Relaxed structures from a DFT study of Be on Si's site in SiC (F-43m)

They can include metastable forms and reference structures, such as a clean host or a free molecule. Learned potentials proposed many of the starting structures, and made any amorphous part.

A periodic cell (BeC108Si107, charge -2), relaxed in HSE06:
216
Lattice="0 13.0701 0 -13.0701 0 0 0 0 13.0701" pbc="T T T"
Si -10.899 2.169 0.007
Si -6.535 2.176 0.001
Si -2.176 2.17 0.002
Si -8.715 4.357 0.001
Si -4.354 4.357 0.002
Si 0 4.357 0.002
Si -10.893 6.543 0.002
Si -6.535 6.537 0.002
Si -2.171 6.544 0.007
Si -13.05 8.744 0.03
Si -8.722 8.715 0.002
Si -4.347 8.721 0.007
Si -10.922 10.871 0.03
Si -6.535 10.892 0.002
Si -2.148 10.912 0.03
Si -0.02 13.04 0.03
Si -8.723 13.063 0.007
Si -4.348 13.068 0.002
C -11.981 1.087 1.089
C -7.624 1.089 1.088
C -3.271 1.093 1.093
C -9.803 3.267 1.088
C -5.447 3.269 1.089
C -1.089 3.267 1.089
C -11.981 5.446 1.089
C -7.623 5.445 1.089
C -3.267 5.446 1.089
C -9.799 7.62 1.093
C -5.446 7.624 1.088
C -1.089 7.626 1.09
C -11.972 9.794 1.08
C -7.625 9.803 1.089
C -3.265 9.803 1.09
C -9.805 11.981 1.089
C -5.445 11.981 1.089
C -1.098 11.99 1.08
Si -8.717 2.175 2.181
Si -4.353 2.175 2.175
Si 0 2.166 2.178
Si -10.894 4.357 2.178
Si -6.535 4.357 2.178
Si -2.176 4.357 2.178
Si -8.717 6.539 2.175
Si -4.353 6.539 2.181
Si 0 6.547 2.178
Si -10.922 8.744 2.158
Si -6.535 8.716 2.178
Si -2.148 8.743 2.199
Si -8.726 10.892 2.178
Si -4.344 10.892 2.178
Be 0 10.892 2.178
Si -10.922 13.04 2.198
Si -2.148 13.04 2.158
Si -6.535 13.068 2.178
C -9.798 1.093 3.263
C -5.446 1.089 3.268
C -1.089 1.087 3.267
C -11.981 3.267 3.267
C -7.623 3.269 3.267
C -3.267 3.267 3.268
C -9.803 5.446 3.268
C -5.447 5.444 3.267
C -1.089 5.446 3.267
C -11.981 7.627 3.267
C -7.625 7.624 3.268
C -3.272 7.62 3.264
C -9.805 9.803 3.267
C -5.445 9.803 3.267
C -1.099 9.793 3.277
C -11.972 11.99 3.276
C -7.625 11.981 3.267
C -3.265 11.98 3.267
Si -2.171 2.169 4.349
Si -10.899 6.544 4.349
Si -8.723 8.721 4.349
Si -0.021 8.743 4.327
Si -10.922 10.912 4.326
Si -2.148 10.871 4.327
Si -13.049 13.04 4.326
Si -4.347 13.063 4.349
Si -10.893 2.17 4.355
Si -6.535 2.176 4.355
Si -8.716 4.357 4.355
Si -4.355 4.356 4.355
Si 0 4.357 4.354
Si -6.535 6.537 4.355
Si -2.177 6.543 4.355
Si -4.349 8.715 4.355
Si -6.535 10.892 4.354
Si -8.722 13.068 4.355
C -11.985 1.093 5.449
C -7.624 1.089 5.446
C -3.267 1.088 5.445
C -9.802 3.268 5.446
C -5.446 3.267 5.446
C -1.09 3.267 5.446
C -11.98 5.446 5.446
C -7.625 5.446 5.446
C -3.268 5.445 5.446
C -9.803 7.625 5.445
C -5.447 7.624 5.446
C -1.086 7.62 5.45
C -11.981 9.803 5.443
C -7.624 9.802 5.446
C -3.272 9.806 5.45
C -9.799 11.977 5.45
C -5.446 11.981 5.446
C -1.089 11.98 5.443
Si -13.067 2.174 6.531
Si -8.715 2.177 6.533
Si -4.354 2.175 6.532
Si -10.893 4.357 6.533
Si -6.535 4.357 6.534
Si -2.177 4.356 6.533
Si -8.716 6.538 6.532
Si -4.355 6.536 6.533
Si -0.003 6.539 6.531
Si -10.899 8.721 6.525
Si -6.535 8.715 6.533
Si -2.177 8.715 6.527
Si -8.717 10.894 6.531
Si -4.353 10.889 6.531
Si 0 10.892 6.522
Si -10.893 13.068 6.526
Si -6.535 13.068 6.533
Si -2.171 13.063 6.525
C -9.802 1.089 7.624
C -5.446 1.089 7.624
C -1.09 1.089 7.624
C -11.981 3.269 7.625
C -7.624 3.267 7.624
C -3.268 3.267 7.624
C -9.803 5.446 7.624
C -5.446 5.445 7.624
C -1.089 5.444 7.626
C -11.98 7.624 7.624
C -7.625 7.624 7.624
C -3.268 7.624 7.625
C -9.803 9.802 7.624
C -5.447 9.803 7.626
C -1.089 9.803 7.624
C -11.981 11.981 7.623
C -7.623 11.98 7.625
C -3.267 11.981 7.624
Si -10.893 2.176 8.713
Si -6.535 2.177 8.713
Si -2.177 2.176 8.713
Si -8.715 4.357 8.713
Si -4.355 4.357 8.713
Si 0 4.357 8.713
Si -10.893 6.537 8.713
Si -6.535 6.536 8.713
Si -2.177 6.537 8.713
Si -8.716 8.715 8.713
Si -4.355 8.715 8.713
Si 0 8.716 8.713
Si -10.894 10.892 8.713
Si -6.535 10.892 8.713
Si -2.176 10.892 8.713
Si -8.715 13.068 8.713
Si -4.354 13.068 8.713
Si 0 13.068 8.713
C -11.98 1.089 9.802
C -7.624 1.089 9.803
C -3.268 1.089 9.802
C -9.802 3.267 9.803
C -5.446 3.267 9.802
C -1.089 3.269 9.801
C -11.981 5.445 9.801
C -7.624 5.446 9.802
C -3.268 5.446 9.803
C -9.802 7.624 9.802
C -5.446 7.624 9.803
C -1.09 7.624 9.803
C -11.981 9.803 9.803
C -7.623 9.803 9.801
C -3.267 9.802 9.803
C -9.803 11.981 9.802
C -5.447 11.98 9.801
C -1.089 11.981 9.803
Si -8.716 2.176 10.894
Si -4.355 2.177 10.893
Si -0.002 2.175 10.895
Si -10.893 4.357 10.894
Si -6.535 4.357 10.893
Si -2.177 4.357 10.894
Si -13.067 6.539 10.895
Si -8.715 6.537 10.893
Si -4.354 6.538 10.894
Si -10.893 8.715 10.9
Si -6.535 8.715 10.894
Si -2.171 8.721 10.901
Si -8.717 10.889 10.895
Si -4.353 10.894 10.895
Si 0 10.892 10.904
Si -10.899 13.063 10.901
Si -6.535 13.068 10.894
Si -2.176 13.068 10.9
C -9.803 1.089 11.981
C -5.446 1.089 11.98
C -1.085 1.093 11.977
C -11.98 3.267 11.981
C -7.624 3.267 11.981
C -3.268 3.268 11.981
C -9.802 5.445 11.98
C -5.446 5.446 11.981
C -1.09 5.446 11.981
C -11.985 7.62 11.977
C -7.624 7.624 11.98
C -3.267 7.625 11.981
C -9.799 9.806 11.977
C -5.446 9.802 11.981
C -1.089 9.803 11.983
C -11.981 11.981 11.983
C -7.624 11.981 11.981
C -3.271 11.977 11.977

A periodic cell (BeC108Si107, net moment 2 μB), relaxed in HSE06:
216
Lattice="0 13.0701 0 -13.0701 0 0 0 0 13.0701" pbc="T T T"
Si -8.716 0 0
Si -4.35 0 0
Be -0.212 0 0
Si -6.533 2.177 -0.001
Si -4.354 4.354 -0.001
Si 0 4.357 -0.001
Si -10.892 6.535 0
Si -6.533 6.535 0
Si -2.178 6.535 0
Si -8.711 8.711 0.004
Si -4.354 8.716 0
Si 0 8.713 0
Si -10.897 10.887 0.023
Si -6.533 10.893 0.001
Si -2.161 10.905 0.005
C -7.626 1.088 1.088
C -3.261 1.088 1.087
C -9.802 3.269 1.088
C -5.444 3.266 1.088
C -1.092 3.272 1.088
C -11.981 5.446 1.089
C -7.624 5.445 1.089
C -3.269 5.447 1.089
C -9.802 7.623 1.09
C -5.445 7.625 1.089
C -1.089 7.624 1.089
C -11.982 9.796 1.096
C -7.623 9.802 1.09
C -3.264 9.803 1.088
C -9.801 11.977 1.092
C -5.444 11.981 1.088
C -1.073 11.972 1.097
C -11.919 1.155 1.155
Si -6.533 -0.001 2.177
Si -8.715 2.176 2.175
Si -4.352 2.175 2.175
Si -0.023 2.184 2.183
Si -10.894 4.357 2.176
Si -6.534 4.355 2.177
Si -2.181 4.358 2.177
Si -8.713 6.534 2.178
Si -4.357 6.535 2.178
Si -0.001 6.535 2.178
Si -10.893 8.71 2.182
Si -6.533 8.713 2.179
Si -2.177 8.716 2.179
Si -8.711 10.888 2.181
Si -4.352 10.893 2.177
Si -0.008 10.898 2.172
Si -10.897 13.047 2.183
Si -2.161 13.064 2.164
C -9.802 1.089 3.269
C -5.444 1.089 3.265
C -1.092 1.089 3.271
C -11.98 3.271 3.271
C -7.625 3.266 3.266
C -3.268 3.267 3.267
C -9.803 5.445 3.267
C -5.446 5.445 3.267
C -1.091 5.446 3.267
C -11.981 7.622 3.269
C -7.624 7.624 3.267
C -3.268 7.624 3.267
C -9.802 9.801 3.269
C -5.445 9.803 3.267
C -1.086 9.798 3.272
C -11.982 11.974 3.273
C -7.623 11.98 3.267
C -3.264 11.982 3.266
Si -4.354 0 4.354
Si 0 -0.001 4.357
Si -10.894 2.176 4.357
Si -6.534 2.177 4.354
Si -2.181 2.178 4.358
Si -8.713 4.355 4.355
Si -4.357 4.356 4.356
Si -0.005 4.36 4.359
Si -10.892 6.534 4.357
Si -6.535 6.534 4.356
Si -2.18 6.536 4.357
Si -8.712 8.712 4.357
Si -4.356 8.714 4.356
Si -0.001 8.712 4.358
Si -10.893 10.888 4.36
Si -6.533 10.891 4.356
Si -2.177 10.89 4.354
Si -8.711 13.065 4.358
C -11.981 1.089 5.446
C -7.624 1.089 5.445
C -3.269 1.089 5.446
C -9.803 3.267 5.444
C -5.446 3.267 5.445
C -1.091 3.268 5.446
C -11.981 5.446 5.446
C -7.624 5.445 5.445
C -3.269 5.446 5.445
C -9.802 7.624 5.446
C -5.446 7.624 5.446
C -1.09 7.623 5.447
C -11.981 9.8 5.448
C -7.624 9.802 5.446
C -3.268 9.803 5.446
C -9.802 11.979 5.447
C -5.445 11.981 5.445
C -1.089 11.981 5.446
Si -10.892 0 6.535
Si -6.533 0 6.535
Si -2.178 0 6.535
Si -8.713 2.179 6.534
Si -4.357 2.178 6.535
Si -0.001 2.179 6.535
Si -10.892 4.357 6.534
Si -6.535 4.356 6.534
Si -2.18 4.357 6.535
Si -8.713 6.535 6.535
Si -4.357 6.535 6.535
Si -0.002 6.535 6.535
Si -10.892 8.713 6.535
Si -6.535 8.714 6.535
Si -2.18 8.713 6.534
Si -8.713 10.891 6.536
Si -4.357 10.892 6.534
Si -0.001 10.891 6.534
C -9.802 1.091 7.623
C -5.445 1.089 7.624
C -1.089 1.089 7.624
C -11.981 3.27 7.621
C -7.624 3.268 7.623
C -3.268 3.267 7.624
C -9.802 5.446 7.623
C -5.446 5.446 7.624
C -1.09 5.447 7.623
C -11.981 7.624 7.624
C -7.624 7.625 7.624
C -3.269 7.624 7.624
C -9.803 9.803 7.625
C -5.446 9.803 7.625
C -1.091 9.802 7.623
C -11.981 11.981 7.623
C -7.624 11.981 7.625
C -3.269 11.981 7.623
Si -8.711 0.005 8.711
Si -4.354 0 8.716
Si 0 0.001 8.712
Si -10.893 2.182 8.71
Si -6.533 2.179 8.713
Si -2.177 2.18 8.715
Si -8.712 4.358 8.712
Si -4.356 4.356 8.713
Si -0.001 4.358 8.712
Si -10.892 6.536 8.713
Si -6.535 6.536 8.713
Si -2.18 6.534 8.713
Si -8.713 8.715 8.714
Si -4.357 8.714 8.714
Si -0.005 8.71 8.71
Si -10.894 10.894 8.713
Si -6.534 10.893 8.715
Si -2.181 10.892 8.712
C -11.982 1.096 9.796
C -7.623 1.09 9.802
C -3.264 1.088 9.803
C -9.802 3.269 9.8
C -5.445 3.267 9.803
C -1.086 3.272 9.797
C -11.981 5.448 9.8
C -7.624 5.446 9.802
C -3.268 5.446 9.802
C -9.803 7.625 9.803
C -5.446 7.625 9.803
C -1.091 7.624 9.802
C -11.98 9.799 9.798
C -7.625 9.804 9.804
C -3.268 9.803 9.803
C -9.802 11.981 9.8
C -5.444 11.981 9.804
C -1.092 11.981 9.798
Si -10.897 0.023 10.886
Si -6.533 0.001 10.893
Si -2.161 0.006 10.905
Si -8.711 2.182 10.888
Si -4.352 2.177 10.892
Si -0.008 2.173 10.897
Si -10.893 4.36 10.888
Si -6.533 4.357 10.891
Si -2.177 4.354 10.89
Si -8.713 6.536 10.891
Si -4.357 6.535 10.892
Si -0.001 6.535 10.891
Si -10.894 8.713 10.893
Si -6.534 8.715 10.893
Si -2.181 8.712 10.892
Si -8.715 10.894 10.894
Si -4.352 10.895 10.895
Si -0.023 10.886 10.886
C -11.919 11.915 11.915
C -9.801 1.093 11.977
C -5.444 1.089 11.981
C -1.073 1.098 11.972
C -11.982 3.274 11.974
C -7.623 3.268 11.98
C -3.264 3.267 11.981
C -9.802 5.447 11.979
C -5.445 5.445 11.981
C -1.089 5.446 11.98
C -11.981 7.624 11.981
C -7.624 7.625 11.981
C -3.269 7.623 11.981
C -9.802 9.801 11.981
C -5.444 9.804 11.981
C -1.092 9.798 11.981
C -7.626 11.982 11.982
C -3.261 11.982 11.982
Si -10.897 2.183 13.047
Si -2.161 2.165 13.064
Si -8.711 4.359 13.065

A periodic cell (BeC108Si107, charge -1, net moment 1 μB), relaxed in HSE06:
216
Lattice="0 13.0701 0 -13.0701 0 0 0 0 13.0701" pbc="T T T"
Si -8.719 -0.001 -0.001
Si -4.349 0 -0.001
Si -0.001 4.351 -0.001
Si -2.177 6.536 -0.001
Si -4.354 8.716 0.001
Si 0 8.721 -0.001
Si -6.534 10.893 -0.001
Si -2.158 10.912 0.015
C -7.625 1.089 1.088
C -3.268 1.089 1.088
C -9.796 3.274 1.088
C -5.446 3.267 1.089
C -1.095 3.269 1.087
C -11.982 5.445 1.088
C -7.623 5.447 1.089
C -3.269 5.447 1.088
C -9.803 7.624 1.089
C -5.446 7.624 1.088
C -1.089 7.624 1.088
C -11.981 9.802 1.088
C -7.623 9.801 1.088
C -3.27 9.801 1.087
C -9.801 11.975 1.087
C -5.446 11.981 1.088
C -1.089 11.981 1.095
C -11.882 1.188 1.187
Si -6.534 -0.001 2.177
Si -8.714 2.176 2.176
Si -4.351 2.173 2.173
Si -0.023 2.183 2.182
Si -10.894 4.356 2.176
Si -6.534 4.356 2.176
Si -2.18 4.355 2.174
Si -8.714 6.536 2.176
Si -4.356 6.536 2.177
Si -0.001 6.536 2.177
Si -10.897 8.719 2.173
Si -6.534 8.714 2.177
Si -2.177 8.719 2.177
Si -8.715 10.89 2.174
Si -4.351 10.893 2.177
Si -0.016 10.911 2.151
Si -10.887 13.047 2.182
Si -2.159 13.054 2.151
C -9.796 1.088 3.274
C -5.446 1.089 3.267
C -1.095 1.088 3.268
C -11.982 3.274 3.274
C -7.624 3.267 3.267
C -3.269 3.268 3.267
C -9.803 5.446 3.267
C -5.446 5.446 3.267
C -1.091 5.446 3.267
C -11.981 7.624 3.267
C -7.624 7.624 3.267
C -3.268 7.624 3.267
C -9.803 9.801 3.267
C -5.446 9.802 3.267
C -1.086 9.801 3.269
C -11.983 11.975 3.268
C -7.624 11.979 3.267
C -3.269 11.984 3.269
Si -2.178 10.893 4.35
Si -0.001 -0.001 4.351
Si -10.894 2.176 4.356
Si -6.534 2.177 4.355
Si -2.18 2.175 4.354
Si -8.714 4.356 4.355
Si -4.356 4.356 4.355
Si -0.004 4.36 4.36
Si -10.893 6.536 4.355
Si -6.535 6.535 4.356
Si -2.179 6.536 4.356
Si -8.714 8.714 4.355
Si -4.356 8.715 4.356
Si -0.003 8.716 4.353
Si -10.896 10.89 4.354
Si -6.534 10.891 4.356
Si -8.71 13.066 4.36
Si -4.354 13.068 4.353
C -11.982 1.089 5.445
C -7.623 1.089 5.447
C -3.269 1.089 5.447
C -9.803 3.267 5.445
C -5.446 3.267 5.445
C -1.091 3.267 5.446
C -11.981 5.447 5.447
C -7.625 5.446 5.445
C -3.268 5.446 5.445
C -9.803 7.624 5.445
C -5.446 7.624 5.446
C -1.089 7.624 5.446
C -11.981 9.801 5.447
C -7.624 9.802 5.445
C -3.267 9.803 5.446
C -9.803 11.979 5.446
C -5.446 11.981 5.446
C -1.089 11.981 5.444
Si -10.893 -0.001 6.536
Si -6.534 -0.001 6.536
Si -2.177 0 6.535
Si -8.714 2.177 6.536
Si -4.356 2.177 6.536
Si -0.001 2.177 6.536
Si -10.893 4.356 6.536
Si -6.535 4.356 6.535
Si -2.179 4.356 6.536
Si -8.714 6.535 6.535
Si -4.356 6.536 6.535
Si -0.001 6.536 6.536
Si -10.893 8.714 6.536
Si -6.535 8.714 6.535
Si -2.178 8.715 6.535
Si -8.714 10.891 6.536
Si -4.355 10.893 6.535
Si 0 10.893 6.535
C -9.803 1.089 7.623
C -5.446 1.089 7.623
C -1.089 1.089 7.624
C -11.981 3.267 7.623
C -7.624 3.268 7.623
C -3.268 3.268 7.624
C -9.803 5.446 7.623
C -5.446 5.446 7.624
C -1.089 5.447 7.623
C -11.981 7.624 7.623
C -7.624 7.624 7.624
C -3.268 7.625 7.624
C -9.802 9.802 7.624
C -5.446 9.803 7.624
C -1.09 9.803 7.624
C -11.981 11.981 7.624
C -7.623 11.981 7.623
C -3.267 11.98 7.624
Si -4.354 0.001 8.716
Si 0 0 8.721
Si -10.897 2.173 8.718
Si -6.534 2.177 8.714
Si -2.177 2.178 8.719
Si -8.714 4.356 8.713
Si -4.356 4.356 8.714
Si -0.003 4.354 8.715
Si -10.893 6.536 8.714
Si -6.535 6.536 8.713
Si -2.178 6.536 8.715
Si -8.714 8.715 8.714
Si -4.355 8.716 8.715
Si 0.001 8.716 8.716
Si -10.892 10.893 8.719
Si -6.535 10.893 8.715
Si -2.174 10.897 8.72
Si -8.716 13.067 8.715
C -11.981 1.089 9.802
C -7.623 1.089 9.8
C -3.27 1.088 9.8
C -9.803 3.268 9.801
C -5.446 3.268 9.802
C -1.086 3.269 9.8
C -11.981 5.447 9.8
C -7.624 5.446 9.801
C -3.267 5.446 9.802
C -9.802 7.624 9.802
C -5.446 7.625 9.802
C -1.09 7.625 9.802
C -11.982 9.801 9.8
C -7.624 9.803 9.802
C -3.267 9.803 9.803
C -9.801 11.984 9.8
C -5.445 11.98 9.802
C -1.089 11.982 9.804
Si -6.534 0 10.892
Si -2.158 0.015 10.912
Si -8.715 2.175 10.89
Si -4.351 2.178 10.893
Si -0.016 2.151 10.91
Si -10.896 4.355 10.89
Si -6.534 4.356 10.891
Si -2.178 4.35 10.892
Si -8.714 6.536 10.891
Si -4.355 6.536 10.892
Si 0 6.536 10.892
Si -10.892 8.719 10.893
Si -6.535 8.715 10.892
Si -2.174 8.72 10.896
Si -13.055 10.912 10.912
Si -8.72 10.893 10.892
Si -4.35 10.897 10.896
Si -10.919 13.054 10.91
C -9.801 1.088 11.975
C -5.446 1.089 11.98
C -1.089 1.095 11.981
C -11.983 3.269 11.975
C -7.624 3.267 11.978
C -3.269 3.269 11.984
C -9.803 5.446 11.978
C -5.446 5.447 11.98
C -1.089 5.445 11.981
C -11.981 7.624 11.98
C -7.623 7.624 11.98
C -3.267 7.625 11.98
C -9.801 9.801 11.984
C -5.445 9.803 11.98
C -1.089 9.805 11.981
C -11.975 11.981 11.981
C -7.625 11.981 11.981
C -3.265 11.982 11.981
Be -0.145 12.925 12.925
Si -10.887 2.183 13.047
Si -6.534 2.177 13.068
Si -2.159 2.151 13.053
Si -8.71 4.36 13.066
Si -4.354 4.354 13.067
Si -10.893 6.536 13.068
Si -6.534 6.536 13.068
Si -8.716 8.716 13.067
Si -10.919 10.911 13.053

A periodic cell (BeC108Si107, charge -2), relaxed in HSE06:
216
Lattice="0 13.0701 0 -13.0701 0 0 0 0 13.0701" pbc="T T T"
Si -8.726 0 -0.001
Si -4.344 0 -0.001
Be 0 0 -0.001
Si -10.922 2.148 0.02
Si -6.535 2.176 -0.001
Si 0 4.344 -0.001
Si -8.717 4.353 0.002
Si -10.894 6.535 -0.001
Si -6.535 6.535 -0.001
Si -2.176 6.535 -0.001
Si -4.353 8.717 0.002
Si 0 8.726 -0.001
Si -6.535 10.894 -0.001
Si -2.148 10.922 0.02
C -11.972 1.098 1.097
C -7.625 1.089 1.088
C -3.265 1.089 1.088
C -9.799 3.271 1.085
C -5.446 3.267 1.089
C -1.089 3.265 1.088
C -11.981 5.445 1.088
C -7.623 5.447 1.088
C -3.268 5.446 1.089
C -9.803 7.624 1.089
C -5.447 7.623 1.088
C -1.089 7.625 1.088
C -11.981 9.805 1.088
C -7.624 9.802 1.089
C -3.272 9.798 1.085
C -9.805 11.981 1.088
C -5.445 11.981 1.088
C -1.099 11.972 1.098
Si -10.922 0.02 2.147
Si -13.05 2.148 2.147
Si -0.021 10.922 2.147
Si -2.148 13.049 2.147
Si -6.535 0 2.175
Si -8.722 2.176 2.176
Si -4.347 2.171 2.17
Si -10.894 4.348 2.176
Si -2.171 4.347 2.17
Si -6.535 4.354 2.176
Si -8.716 6.535 2.176
Si -4.355 6.535 2.176
Si 0 6.535 2.175
Si -10.899 8.723 2.17
Si -6.535 8.715 2.176
Si -2.177 8.721 2.176
Si -8.723 10.899 2.17
Si -4.349 10.893 2.176
C -9.799 1.085 3.271
C -5.446 1.09 3.267
C -1.089 1.089 3.264
C -11.985 3.271 3.271
C -7.624 3.268 3.267
C -3.267 3.267 3.266
C -9.802 5.446 3.267
C -5.446 5.445 3.267
C -1.09 5.446 3.267
C -11.98 7.624 3.267
C -7.625 7.624 3.267
C -3.268 7.623 3.267
C -9.803 9.803 3.266
C -5.447 9.802 3.267
C -1.086 9.798 3.271
C -11.981 11.981 3.264
C -7.624 11.98 3.267
C -3.272 11.984 3.271
Si 0 0 4.343
Si -10.894 2.176 4.348
Si -2.171 2.171 4.347
Si -10.899 10.899 4.347
Si -2.177 10.893 4.348
Si -8.717 0.002 4.352
Si -6.535 2.176 4.354
Si -13.068 4.353 4.352
Si -8.715 4.355 4.354
Si -4.354 4.354 4.353
Si -10.894 6.535 4.354
Si -6.535 6.535 4.355
Si -2.177 6.535 4.354
Si -8.716 8.716 4.353
Si -4.355 8.715 4.354
Si -0.003 8.717 4.352
Si -6.535 10.893 4.354
Si -4.353 13.067 4.352
C -11.981 1.089 5.445
C -7.623 1.089 5.447
C -3.268 1.09 5.445
C -9.802 3.268 5.446
C -5.446 3.267 5.445
C -1.09 3.267 5.445
C -11.981 5.447 5.447
C -7.624 5.446 5.445
C -3.268 5.445 5.445
C -9.803 7.624 5.445
C -5.446 7.624 5.445
C -1.089 7.623 5.446
C -11.98 9.802 5.445
C -7.625 9.802 5.445
C -3.268 9.802 5.446
C -9.803 11.98 5.445
C -5.447 11.981 5.446
C -1.089 11.981 5.445
Si -10.894 0 6.534
Si -6.535 0 6.534
Si -2.176 0 6.534
Si -8.716 2.176 6.534
Si -4.355 2.176 6.534
Si 0 2.176 6.534
Si -10.894 4.354 6.534
Si -6.535 4.355 6.534
Si -2.177 4.354 6.534
Si -8.715 6.535 6.534
Si -4.356 6.535 6.534
Si 0 6.535 6.534
Si -10.894 8.715 6.534
Si -6.535 8.714 6.534
Si -2.177 8.715 6.534
Si -8.716 10.893 6.534
Si -4.355 10.893 6.534
Si 0 10.894 6.534
C -9.803 1.09 7.624
C -5.447 1.089 7.622
C -1.089 1.089 7.624
C -11.98 3.267 7.624
C -7.625 3.267 7.624
C -3.268 3.268 7.623
C -9.803 5.445 7.624
C -5.446 5.446 7.623
C -1.089 5.447 7.622
C -11.981 7.623 7.622
C -7.624 7.624 7.623
C -3.268 7.624 7.624
C -9.802 9.802 7.623
C -5.446 9.802 7.624
C -1.09 9.802 7.624
C -11.981 11.981 7.624
C -7.623 11.981 7.622
C -3.268 11.98 7.624
Si -4.353 0.002 8.716
Si 0 0 8.725
Si -10.899 2.171 8.722
Si -6.535 2.176 8.715
Si -2.177 2.176 8.721
Si -8.716 4.354 8.715
Si -4.355 4.355 8.714
Si -0.003 4.353 8.716
Si -10.894 6.535 8.715
Si -6.535 6.535 8.714
Si -2.177 6.535 8.715
Si -13.068 8.717 8.716
Si -8.715 8.715 8.714
Si -4.354 8.716 8.716
Si -10.894 10.893 8.721
Si -6.535 10.893 8.715
Si -2.171 10.899 8.722
Si -8.717 13.067 8.716
C -11.981 1.089 9.804
C -7.624 1.09 9.802
C -3.272 1.085 9.798
C -9.803 3.267 9.802
C -5.447 3.268 9.802
C -1.086 3.271 9.798
C -11.98 5.446 9.802
C -7.625 5.445 9.802
C -3.268 5.446 9.801
C -9.802 7.623 9.802
C -5.446 7.624 9.802
C -1.09 7.624 9.802
C -11.985 9.798 9.798
C -7.624 9.802 9.801
C -3.267 9.803 9.802
C -9.799 11.984 9.798
C -5.446 11.98 9.802
C -1.089 11.981 9.804
Si -6.535 0 10.893
Si -2.148 0.02 10.921
Si -0.021 2.148 10.921
Si -8.723 2.171 10.898
Si -4.349 2.176 10.893
Si -10.899 4.347 10.898
Si -2.177 4.348 10.893
Si -6.535 4.354 10.893
Si -8.716 6.535 10.893
Si -4.355 6.535 10.893
Si 0 6.535 10.893
Si -10.894 8.721 10.893
Si -6.535 8.715 10.893
Si -2.171 8.723 10.898
Si -13.05 10.922 10.921
Si -8.722 10.893 10.893
Si -4.347 10.899 10.898
Si -10.922 13.049 10.921
C -9.805 1.089 11.98
C -5.445 1.089 11.98
C -1.099 1.098 11.971
C -11.981 3.265 11.98
C -7.624 3.267 11.98
C -3.272 3.271 11.984
C -9.803 5.446 11.98
C -5.447 5.447 11.98
C -1.089 5.445 11.98
C -11.981 7.625 11.98
C -7.623 7.623 11.98
C -3.268 7.624 11.979
C -9.799 9.798 11.984
C -5.446 9.802 11.98
C -1.089 9.805 11.981
C -11.972 11.972 11.971
C -7.625 11.981 11.98
C -3.265 11.981 11.981
Si -2.148 2.148 13.049
Si -10.922 10.922 13.049
Si -4.353 4.353 13.067
Si -8.717 8.717 13.067
